Computed values

Calculations on Ni6CuGe (#187) (+3% axial strain in the [1-100] direction) with MACE-MPA-0 (machine-learned potential) yield an average volume per atom of 11 Å3/atom.